r2SCAN run on amorphous InGaZnO_x (In/Ga/Zn molar ratio 4/2/3), In atom (bonded to 6 O; 2.91 Å from the defect) at interstitial H (charge +1; as a hydroxyl; nearest metals Zn at 2.3 Å, Zn at 2.4 Å, Zn at 2.8 Å, In at 2.9 Å and Zn at 2.9 Å) (remark: not checked against measurements; a learned potential made the glass; without the cell's charged background, about 0.2 eV higher per unit of positive charge; with the core hole its sign may differ) finished: initial-state In 1s binding-energy shift (relative to its element's mean in the defect-free film) = 0.06 eV, initial-state In 1s binding-energy shift (relative to the same atom without the defect) = 0.08 eV
r2SCAN run on underdense amorphous InGaZnO4 of density 4.75 g/cm³, In atom (bonded to 5 O; to 6 O without the defect; 2.43 Å from the defect) at an O vacancy (charge +2; the missing O was bonded to 1 In and 2 Ga; nearest metals Ga at 1.9 Å, Ga at 2.0 Å, In at 2.4 Å, Ga at 3.3 Å and Ga at 3.5 Å) (remark: not checked against measurements; a learned potential made the glass; without the cell's charged background, about 0.2 eV higher per unit of positive charge; with the core hole its sign may differ) finished: initial-state In 1s binding-energy shift (relative to its element's mean in the defect-free film) = 0.28 eV, initial-state In 1s binding-energy shift (relative to the same atom without the defect) = 0.41 eV
r2SCAN run on amorphous InGaZnO_x (In/Ga/Zn molar ratio 1/3/6), In atom (with a share of the trapped electrons; neighbours O at 2.09, 2.13, 2.31 and 2.32 Å; nearest metal Zn at 2.60 Å; 4.65 Å from the defect) at interstitial H (charge -1; as a hydroxyl; nearest metals Zn at 2.4 Å, Zn at 2.5 Å, Zn at 2.6 Å, Ga at 2.6 Å and Zn at 3.0 Å) (remark: not checked against measurements; a learned potential made the glass; metals trap two of the electrons, and in HSE06 such forms are almost never as stable as charge +1; includes a lasting rearrangement of the glass; without the cell's charged background, about 0.2 eV higher per unit of positive charge; with the core hole its sign may differ) finished: initial-state In 1s binding-energy shift (relative to its element's mean in the defect-free film) = -0.24 eV, initial-state In 1s binding-energy shift (relative to the same atom without the defect) = -0.05 eV
r2SCAN run on amorphous InGaZnO_x (In/Ga/Zn molar ratio 2/1/2), In atom (neighbours O at 2.03, 2.14, 2.15 and 2.63 Å; H at 1.75 Å; nearest metal In at 2.99 Å; 1.75 Å from the defect) at an O vacancy holding one H (charge +1; as H on metal; the missing O was bonded to 2 In and 2 Zn; nearest metals In at 2.1 Å, In at 2.3 Å, Zn at 2.5 Å, Zn at 3.1 Å and In at 3.7 Å) (remark: not checked against measurements; a learned potential made the glass; without the cell's charged background, about 0.2 eV higher per unit of positive charge; with the core hole its sign may differ) finished: initial-state In 1s binding-energy shift (relative to its element's mean in the defect-free film) = 0.15 eV, initial-state In 1s binding-energy shift (relative to the same atom without the defect) = -0.11 eV
r2SCAN run on In2O3 in the amorphous state, In atom (bonded to 6 O; 3.56 Å from the defect) at interstitial H (charge -1; as H on metal; nearest metals In at 1.8 Å, In at 2.0 Å, In at 3.1 Å, In at 3.4 Å and In at 3.4 Å) (remark: not checked against measurements; a learned potential made the glass; usually not the lowest form at this charge; includes a lasting rearrangement of the glass; without the cell's charged background, about 0.2 eV higher per unit of positive charge; with the core hole its sign may differ) finished: initial-state In 1s binding-energy shift (relative to its element's mean in the defect-free film) = -0.02 eV, initial-state In 1s binding-energy shift (relative to the same atom without the defect) = -0.14 eV
r2SCAN run on non-crystalline In-Zn oxide of metal composition In:Zn = 1:2, In atom (bonded to 6 O; 2.47 Å from the defect) at interstitial H (charge -1; as H on metal; nearest metals Zn at 1.6 Å, In at 2.3 Å, In at 2.5 Å, Zn at 2.8 Å and In at 3.1 Å) (remark: not checked against measurements; a learned potential made the glass; the structure isn't a minimum in HSE06; usually not the lowest form at this charge; includes a lasting rearrangement of the glass; without the cell's charged background, about 0.2 eV higher per unit of positive charge; with the core hole its sign may differ) finished: initial-state In 1s binding-energy shift (relative to its element's mean in the defect-free film) = 0.32 eV, initial-state In 1s binding-energy shift (relative to the same atom without the defect) = 0.06 eV
r2SCAN run on amorphous InGaZnO_x (In/Ga/Zn molar ratio 1/2/1), In atom (bonded to 5 O; 2.65 Å from the defect) at interstitial H (charge -1; as a hydroxyl; nearest metals Zn at 2.3 Å, Zn at 2.4 Å, Ga at 2.5 Å, In at 2.7 Å and In at 3.0 Å) (remark: not checked against measurements; a learned potential made the glass; metals trap two of the electrons, and in HSE06 such forms are almost never as stable as charge +1; without the cell's charged background, about 0.2 eV higher per unit of positive charge; with the core hole its sign may differ) finished: initial-state In 1s binding-energy shift (relative to its element's mean in the defect-free film) = 0.17 eV, initial-state In 1s binding-energy shift (relative to the same atom without the defect) = -0.18 eV
r2SCAN run on non-crystalline In-Ga oxide of metal composition In:Ga = 2:1, In atom (bonded to 5 O; 3.11 Å from the defect) at interstitial H (charge -1; as a hydroxyl; nearest metals Ga at 2.4 Å, In at 2.6 Å, In at 2.6 Å, Ga at 2.8 Å and In at 2.9 Å) (remark: not checked against measurements; a learned potential made the glass; metals trap two of the electrons, and in HSE06 such forms are almost never as stable as charge +1; without the cell's charged background, about 0.2 eV higher per unit of positive charge; with the core hole its sign may differ) finished: initial-state In 1s binding-energy shift (relative to its element's mean in the defect-free film) = -0.06 eV, initial-state In 1s binding-energy shift (relative to the same atom without the defect) = 0.07 eV
r2SCAN run on amorphous InGaZnO_x (In/Ga/Zn molar ratio 2/1/1), In atom (bonded to 5 O; 3.29 Å from the defect) at interstitial H (charge -1; as a hydroxyl; nearest metals In at 2.6 Å, Zn at 2.6 Å, In at 2.6 Å, In at 2.6 Å and Zn at 2.7 Å) (remark: not checked against measurements; a learned potential made the glass; it may ionize in a larger cell; metals trap two of the electrons, and in HSE06 such forms are almost never as stable as charge +1; without the cell's charged background, about 0.2 eV higher per unit of positive charge; with the core hole its sign may differ) finished: initial-state In 1s binding-energy shift (relative to its element's mean in the defect-free film) = 0.11 eV, initial-state In 1s binding-energy shift (relative to the same atom without the defect) = 0.04 eV
r2SCAN run on amorphous In-Zn oxide (In:Zn = 2:1), In atom (bonded to 5 O; 3.56 Å from the defect) at an O vacancy holding one H (charge +1; as H on metal; the missing O was bonded to 4 In; nearest metals In at 2.1 Å, In at 2.2 Å, In at 2.6 Å, In at 3.0 Å and In at 3.5 Å) (remark: not checked against measurements; a learned potential made the glass; without the cell's charged background, about 0.2 eV higher per unit of positive charge; with the core hole its sign may differ) finished: initial-state In 1s binding-energy shift (relative to its element's mean in the defect-free film) = 0.32 eV, initial-state In 1s binding-energy shift (relative to the same atom without the defect) = 0.19 eV
r2SCAN run on amorphous InGaZnO_x (In/Ga/Zn molar ratio 3/1/2), In atom (bonded to 5 O; 3.83 Å from the defect) at an O vacancy (charge +2; the missing O was bonded to 3 In and 1 Zn; nearest metals In at 2.4 Å, In at 2.5 Å, In at 2.6 Å, Zn at 2.8 Å and In at 3.5 Å) (remark: not checked against measurements; a learned potential made the glass; without the cell's charged background, about 0.2 eV higher per unit of positive charge; with the core hole its sign may differ) finished: initial-state In 1s binding-energy shift (relative to its element's mean in the defect-free film) = -0.07 eV, initial-state In 1s binding-energy shift (relative to the same atom without the defect) = 0.03 eV
r2SCAN run on non-crystalline In-Ga oxide of metal composition In:Ga = 3:1, In atom (bonded to 6 O; 3.25 Å from the defect) at an O vacancy holding two H (charge +2; as one H on metal and a hydroxyl; the missing O was bonded to 2 In and 2 Ga; nearest metals Ga at 2.0 Å, In at 2.2 Å, Ga at 2.2 Å, In at 2.7 Å and Ga at 3.4 Å) (remark: not checked against measurements; a learned potential made the glass; without the cell's charged background, about 0.2 eV higher per unit of positive charge; with the core hole its sign may differ) finished: initial-state In 1s binding-energy shift (relative to its element's mean in the defect-free film) = -0.57 eV, initial-state In 1s binding-energy shift (relative to the same atom without the defect) = 0.02 eV
r2SCAN run on amorphous InGaZnO_x (In/Ga/Zn molar ratio 2/3/1), In atom (neighbours O at 2.09, 2.14, 2.14, 2.24, 2.30 and 2.41 Å; nearest metal Ga at 3.12 Å), defect-free, melt-quenched sample 2 (remark: not checked against measurements; a learned potential made the glass) finished: initial-state In 1s binding-energy shift (relative to its element's mean in the defect-free film) = -0.04 eV
r2SCAN run on non-crystalline In-Ga oxide of metal composition In:Ga = 1:5, In atom (with a share of the trapped electrons; neighbours O at 2.18, 2.18, 2.23 and 2.42 Å; nearest metal Ga at 2.64 Å; 1.52 Å from the defect) at an O vacancy (charge 0; the missing O was bonded to 1 In and 2 Ga; nearest metals In at 1.5 Å, Ga at 1.8 Å, Ga at 2.5 Å, Ga at 3.4 Å and Ga at 3.7 Å) (remark: not checked against measurements; a learned potential made the glass; with the core hole its sign may differ) finished: initial-state In 1s binding-energy shift (relative to its element's mean in the defect-free film) = 0.46 eV, initial-state In 1s binding-energy shift (relative to the same atom without the defect) = 0.38 eV
r2SCAN run on amorphous In-Ga-Zn oxide (In:Ga:Zn = 3:1:1), In atom (bonded to 5 O; 3.67 Å from the defect) at an O vacancy (charge 0; the missing O was bonded to 2 In and 1 Zn; nearest metals In at 1.3 Å, In at 2.2 Å, Zn at 2.8 Å, Ga at 3.2 Å and In at 3.5 Å) (remark: not checked against measurements; a learned potential made the glass; includes a lasting rearrangement of the glass; with the core hole its sign may differ) finished: initial-state In 1s binding-energy shift (relative to its element's mean in the defect-free film) = 0.39 eV, initial-state In 1s binding-energy shift (relative to the same atom without the defect) = 0.11 eV
r2SCAN run on amorphous InGaZnO_x (In/Ga/Zn molar ratio 4/1/1), In atom (bonded to 6 O; to 5 O without the defect; 2.72 Å from the defect) at interstitial H (charge +1; as a hydroxyl; nearest metals In at 2.7 Å, In at 2.7 Å, In at 2.8 Å, In at 3.0 Å and In at 3.1 Å) (remark: not checked against measurements; a learned potential made the glass; the structure isn't a minimum in HSE06; includes a lasting rearrangement of the glass; without the cell's charged background, about 0.2 eV higher per unit of positive charge; with the core hole its sign may differ) finished: initial-state In 1s binding-energy shift (relative to its element's mean in the defect-free film) = -0.56 eV, initial-state In 1s binding-energy shift (relative to the same atom without the defect) = -0.14 eV
r2SCAN run on amorphous InGaZnO_x (In/Ga/Zn molar ratio 5/1/3), In atom (bonded to 5 O and 1 H; to 6 O without the defect; 2.33 Å from the defect) at an O vacancy holding one H (charge +1; as H on metal; the missing O was bonded to 2 In and 2 Zn; nearest metals Zn at 1.7 Å, In at 2.5 Å, In at 2.7 Å, Zn at 2.8 Å and Ga at 3.1 Å) (remark: not checked against measurements; a learned potential made the glass; includes a lasting rearrangement of the glass; without the cell's charged background, about 0.2 eV higher per unit of positive charge; with the core hole its sign may differ) finished: initial-state In 1s binding-energy shift (relative to its element's mean in the defect-free film) = 0.15 eV, initial-state In 1s binding-energy shift (relative to the same atom without the defect) = 0.10 eV
r2SCAN run on non-crystalline In-Zn oxide of metal composition In:Zn = 5:1, In atom (bonded to 5 O; 3.29 Å from the defect) at an O vacancy (charge 0; the missing O was bonded to 3 In and 1 Zn; nearest metals In at 1.8 Å, Zn at 2.4 Å, In at 2.6 Å, In at 2.7 Å and In at 3.0 Å) (remark: not checked against measurements; a learned potential made the glass; it may ionize in a larger cell; with the core hole its sign may differ) finished: initial-state In 1s binding-energy shift (relative to its element's mean in the defect-free film) = 0.28 eV, initial-state In 1s binding-energy shift (relative to the same atom without the defect) = 0.02 eV
r2SCAN run on amorphous InGaZnO_x (In/Ga/Zn molar ratio 1/3/2), In atom (bonded to 5 O; to 6 O without the defect; 2.58 Å from the defect) at an O vacancy holding one H (charge +1; as H on metal; the missing O was bonded to 1 In, 1 Ga and 1 Zn; nearest metals Zn at 1.7 Å, Ga at 2.0 Å, In at 2.6 Å, Ga at 3.1 Å and Ga at 3.2 Å) (remark: not checked against measurements; a learned potential made the glass; without the cell's charged background, about 0.2 eV higher per unit of positive charge; with the core hole its sign may differ) finished: initial-state In 1s binding-energy shift (relative to its element's mean in the defect-free film) = 0.38 eV, initial-state In 1s binding-energy shift (relative to the same atom without the defect) = 0.33 eV
r2SCAN run on amorphous InGaZnO_x (In/Ga/Zn molar ratio 5/1/6), In atom (neighbours O at 2.06, 2.06, 2.14, 2.15 and 2.18 Å; nearest metal Zn at 3.18 Å; 2.43 Å from the defect) at interstitial H (charge +1; as a hydroxyl; nearest metals Zn at 2.3 Å, In at 2.4 Å, In at 2.5 Å, Zn at 2.6 Å and In at 3.0 Å) (remark: not checked against measurements; a learned potential made the glass; without the cell's charged background, about 0.2 eV higher per unit of positive charge; with the core hole its sign may differ) finished: initial-state In 1s binding-energy shift (relative to its element's mean in the defect-free film) = 0.08 eV, initial-state In 1s binding-energy shift (relative to the same atom without the defect) = 0.43 eV
r2SCAN run on amorphous InGaZnO_x (In/Ga/Zn molar ratio 3/2/1), In atom (bonded to 5 O; 3.58 Å from the defect) at an O vacancy holding two H (charge 0; as two H on metals; the missing O was bonded to 2 In, 1 Ga and 1 Zn; nearest metals Zn at 1.9 Å, Ga at 2.1 Å, In at 2.5 Å, In at 3.1 Å and In at 3.6 Å) (remark: not checked against measurements; a learned potential made the glass; with the core hole its sign may differ) finished: initial-state In 1s binding-energy shift (relative to its element's mean in the defect-free film) = 0.08 eV, initial-state In 1s binding-energy shift (relative to the same atom without the defect) = -0.03 eV
r2SCAN run on amorphous InGaZnO_x (In/Ga/Zn molar ratio 10/1/1), In atom (bonded to 6 O; 3.69 Å from the defect) at an O vacancy holding one H (charge -1; as H on metal; the missing O was bonded to 4 In; nearest metals In at 1.7 Å, In at 1.9 Å, In at 2.2 Å, In at 3.1 Å and In at 3.7 Å) (remark: not checked against measurements; a learned potential made the glass; it may ionize in a larger cell; metals trap two of the electrons, and in HSE06 such forms are almost never as stable as charge +1; without the cell's charged background, about 0.2 eV higher per unit of positive charge; with the core hole its sign may differ) finished: initial-state In 1s binding-energy shift (relative to its element's mean in the defect-free film) = 0.21 eV, initial-state In 1s binding-energy shift (relative to the same atom without the defect) = 0.03 eV
r2SCAN run on non-crystalline In-Ga oxide of metal composition In:Ga = 1:1, In atom (bonded to 6 O; 3.06 Å from the defect) at interstitial H (charge -1; as H on metal; nearest metals Ga at 1.5 Å, In at 1.9 Å, In at 3.1 Å, Ga at 3.2 Å and Ga at 3.2 Å) (remark: not checked against measurements; a learned potential made the glass; usually not the lowest form at this charge; without the cell's charged background, about 0.2 eV higher per unit of positive charge; with the core hole its sign may differ) finished: initial-state In 1s binding-energy shift (relative to its element's mean in the defect-free film) = -0.52 eV, initial-state In 1s binding-energy shift (relative to the same atom without the defect) = -0.65 eV